Formula; Space group; Functional; Result
NaNiPdO4; Imma; r²SCAN+U; "hole mass (along b) 2.0 m_e; hole mass (along c) 2.6 m_e; hole mass (along a) 5.3 m_e"
Pb2PdCl6; P21/c, no. 14; r²SCAN+rVV10; "hole mass (at 3° from the normal to the ab plane) 2.3 m_e; hole mass (along b) 5.8 m_e; hole mass (at 3° from a) 44 m_e"
YAtCl2; C2/m, no. 12; r²SCAN+rVV10; "hole mass (at 2° from c) 2.7 m_e; hole mass (at 2° from the normal to the bc plane) 9.2 m_e; hole mass (along b) 27 m_e"
CrSO4; Cmcm, no. 63; r²SCAN+U; "hole mass (along a) 1.3 m_e; hole mass (along c) 28 m_e"
MgMn3(P2O7)2; P21/c, no. 14; r²SCAN+U; "hole mass (at 5° from the normal to the bc plane) 21 m_e; hole mass (along b) 43 m_e"
Fr2AuCl4; P4/mmm, no. 123; r²SCAN+rVV10; hole mass (in the ab plane) 10 m_e
LaCeO2I2; P4mm; r²SCAN+rVV10; hole mass (in the ab plane) 27 m_e
AgNbWO6; P-31c; r2SCAN; "hole mass (in the ab plane) 1.5 m_e; hole mass (along c) 0.84 m_e"
NbO2Cl; Pnma; r²SCAN+rVV10; "hole mass (along a) 2.5 m_e; hole mass (along c) 3.3 m_e; hole mass (along b) 3.4 m_e"
Ca3Be6(B3O10)(BO3)2F; P63/m, no. 176; r2SCAN; "hole mass (in the ab plane) 24 m_e; hole mass (along c) 1.2 m_e"
BaNpMoO6; P312, no. 149; r2SCAN; hole mass (in the ab plane) 25 m_e
Na3VO3S; R3c, no. 161; r2SCAN; "hole mass (in the ab plane) 17 m_e; hole mass (along c) 2.5 m_e"